DFT results

r2SCAN with HSE06 band edges predicts that Ge on As's site in zinc-blende AlAs (space group F-43m) (in the growth that favours it most) has a formation energy with Fermi level in mid gap of 0.61 eV.